DFT results

Calculations on Mg2N2Pd (Cmc2_1) with HSEsol yield a net magnetic moment μ of 0.00 μ_B/atom.

With DFT-r2SCAN, we obtain for Cu3(AsO4)2 (P-1) a net magnetic moment μ of 0.00 μ_B/atom.